{"compound": "amorphous InGaZnO4 of low density (5.24 g/cm³)", "system": "O atom (neighbours In at 2.05 Å (which has 4 O), In at 2.08 Å (5 O), In at 2.13 Å (6 O)), defect-free, quenched sample 8, 1 eV broadening, energy scale calibrated to ZnO's measured peak", "method": "r2SCAN with a full core hole", "remark": "such values missed their lab check; a learned potential made the glass", "rising-edge energy at 0.25 Mb in the O K-edge absorption spectrum [eV]": 531.46, "E_centroid (O K-edge XAS, 528–548 eV) [eV]": 538.01, "photon energy of the 1st of 2 absorption maxima at the oxygen K edge [eV]": 533.1, "position of the 2nd of 2 oxygen K-edge absorption peaks [eV]": 537.5}
{"compound": "amorphous gallium zinc oxide with an atomic Ga:Zn ratio of 1:1", "system": "O atom (neighbours Zn at 1.86 Å (which has 3 O), Ga at 1.87 Å (4 O), Zn at 1.92 Å (4 O)), defect-free, quenched sample 5, 1 eV broadening, energy scale calibrated to ZnO's measured peak", "method": "LAK with a full core hole on r2SCAN geometries", "remark": "such values missed their lab check; a learned potential made the glass", "rising-edge energy at 0.25 Mb in the O K-edge absorption spectrum [eV]": 531.83, "E_centroid (O K-edge XAS, 528–548 eV) [eV]": 538.92, "photon energy of the 1st of 4 absorption maxima at the oxygen K edge [eV]": 533.7, "position of the 2nd of 4 oxygen K-edge absorption peaks [eV]": 538.3, "energy of the 3rd of 4 peaks in the O K-edge XAS spectrum [eV]": 542.3, "O K-edge XANES peak energy (peak 4 of 4) [eV]": 545.5}